Q: What does GGA-PBEsol give for Co2Ni3Al2 [C2/m]?
A: The shortest distance between two atoms is 2.331 Å.

Q: What does r²SCAN give for Ta2ZrC3 [C2/c]?
A: The shortest distance between two atoms is 2.221 Å.

Q: What does HSE give for monoclinic wolframite-type CuWO4 [P2/c] (remark: not the ground state)?
A: The shortest distance between two atoms is 1.764 Å.

Q: What does HSE give for Tl2TeCl2Br4 [C2/m]?
A: The shortest distance between two atoms is 2.537 Å.

Task: estimate the r²SCAN result for Ir2La5 [C2/c].
Answer: shortest distance between two atoms 2.795 Å

Q: What does r²SCAN give for Ta4W3 [Cm]?
A: The shortest distance between two atoms is 2.739 Å.

Q: What does HSE give for Tl2Cu2ZrS4 [C2/m]?
A: The shortest distance between two atoms is 2.308 Å.

Task: estimate the r²SCAN result for MgLa2Y [C2/m].
Answer: shortest distance between two atoms 3.322 Å

Q: What does GGA-PBEsol give for In2Se [C2/m]?
A: The shortest distance between two atoms is 2.772 Å.

Q: What does r²SCAN give for AlInAu3 [P21/m]?
A: The shortest distance between two atoms is 2.638 Å.

Q: What does HSE give for BaH4O2Br2 [C2/c]?
A: The shortest distance between two atoms is 0.973 Å.

Task: estimate the GGA-PBEsol result for ordered YSc0.5Al0.5N2 [C2/m].
Answer: shortest distance between two atoms 2.174 Å

Task: estimate the r²SCAN result for TaCs2F2Br4 [C2/m].
Answer: shortest distance between two atoms 1.911 Å

Task: estimate the r²SCAN result for AuNaI3 [C2/m].
Answer: shortest distance between two atoms 2.609 Å

Q: What does GGA-PBEsol give for monoclinic NbCeO4?
A: The shortest distance between two atoms is 1.878 Å.

Task: estimate the HSE result for TiNiLa2O6 [P21/c].
Answer: shortest distance between two atoms 1.946 Å

Task: estimate the HSE result for MgGa2GeO6 [C2/c].
Answer: shortest distance between two atoms 1.742 Å

Task: estimate the r²SCAN result for Ag6YMg5 [P2/m].
Answer: shortest distance between two atoms 2.798 Å

Task: estimate the HSE result for ScLiSi2O6 clinopyroxene [C2/c].
Answer: shortest distance between two atoms 1.602 Å

Task: estimate the r²SCAN result for Sn7Au2Ni4 [C2/m].
Answer: shortest distance between two atoms 2.587 Å

Q: What does r²SCAN give for MgTi5N6 [C2/m]?
A: The shortest distance between two atoms is 2.100 Å.

Task: estimate the HSE result for CrSrBaO4 [P21/m].
Answer: shortest distance between two atoms 1.732 Å

Q: What does r²SCAN give for Sn4Au2Ni [C2/m]?
A: The shortest distance between two atoms is 2.617 Å.

Q: What does r²SCAN give for Al3Ga2O8 [C2/m]?
A: The shortest distance between two atoms is 1.842 Å.

Task: estimate the r²SCAN result for InAlSe2 [C2/c].
Answer: shortest distance between two atoms 2.397 Å

Task: estimate the r²SCAN result for BiOsSe [P21/c].
Answer: shortest distance between two atoms 2.450 Å

Q: What does r²SCAN give for Cu3Ag5 [C2/m]?
A: The shortest distance between two atoms is 2.480 Å.

Task: estimate the HSE result for monoclinic BiBa2SbO6.
Answer: shortest distance between two atoms 1.996 Å

Q: What does HSE give for In2MnNiO6 [P21/c]?
A: The shortest distance between two atoms is 1.877 Å.

Task: estimate the r²SCAN result for AuPd5 [C2/m].
Answer: shortest distance between two atoms 2.773 Å

Task: estimate the GGA-PBEsol result for Mo2Sm2C3 [C2/m].
Answer: shortest distance between two atoms 2.003 Å

Q: What does GGA-PBEsol give for Al4Ni2Co3Ru3 [P2/m]?
A: The shortest distance between two atoms is 2.431 Å.